When interstitial H in rutile TiO2 (space group P42/mnm) (charge 0, spin 1/2, about C1 symmetry, nucleus: Ti with 6 O at 1.91 to 2.00 Å, 3.5 Å from the atom with the most spin) is calculated with PBEsol on HSE06 geometries (remark: not checked against measurements; the sign means little, as η is near 1), the ⁴⁷Ti QCC is -10.8 MHz.